Calculated properties

interstitially dissolved oxygen at the asymmetric 64° boundary between (8 9̄ 1 12) and (3 2 5̄ 1̄8) facing planes in hcp ruthenium, number 64 of 159 candidate sites, most stable first, ranked by a machine-learned force field, solute areal density 0.8 nm⁻² by r2SCAN meta-GGA -> closest O-Ru approach 1.93 Å, q_Bader(O solute) -0.98 e, Voronoi atomic volume at the oxygen solute 10.2 Å³